Within r2SCAN, an N dangling bond (backed by two Si) with added CH3 near the interface of Si4O5N2 on Si(001) (4.5 Å into the amorphous Si4O5N2 from interface 2) (remark: one site in one model; the site was built around H, so may be tight; a lower structure may be missing; not checked against measurements) is found to have an E_bind (> 0 for bound) with respect to free CH3•, E_F at VBM(Si) of 2.88 eV, a binding energy of CH3 relative to the free radical (positive = bound), Fermi energy at the Si gap centre of 2.50 eV and a ΔE_b (positive if bound) vs. free •CH3, E_F = E_c of Si of 2.12 eV.

Within r2SCAN, a Si dangling bond (backed by two O and one Si) with added CH3 near the interface of SiO2 on Si(001) (model 2) (0.9 Å into the amorphous SiO2 from interface 1) (remark: one site in one model; a nearby site is lower; a lower state of another sort isn't counted; the site was built around H, so may be tight; a lower structure may be missing; its depth differs with its charge; not checked against measurements) is found to have a binding energy with respect to a gas-phase CH3 radical, positive when bound, with charge q = 0 before and after of 3.43 eV.

Within HSE06, Si3≡C• + CH3 near the polar-face SiO2/4H-SiC interface (0.9 Å into the 4H-SiC from interface 2, the C face, (000-1), of 4H-SiC against SiO2) (remark: one site in one model; the site was built around H, so may be tight; a lower structure may be missing; its depth differs with its charge; not checked against measurements) is found to have a binding energy with respect to a gas-phase CH3 radical, positive when bound, with charge q = 0 before and after of 2.35 eV, a binding energy (positive if bound) relative to a free CH3 radical (Fermi level at the VBM of 4H-SiC) of 2.35 eV, a binding energy (positive if bound) relative to a free CH3 radical (Fermi level at mid-gap of 4H-SiC) of 2.35 eV and a binding energy (positive if bound) relative to a free CH3 radical (Fermi level at the CBM of 4H-SiC) of 1.05 eV.